Simulation summary

At the HSE06 hybrid DFT level, H interstitial near the Si(001) interface with SiO2 (0.4 Å into the amorphous SiO2 from interface 1, bonded to 1 O at charge +1, bonded to 1 Si at charge -1) (remark: one site in one model; shallow levels aren't counted) shows a stable charge with the Fermi level at the VBM of Si of 1 e and a stable charge with the Fermi level at the CBM of Si of -1 e.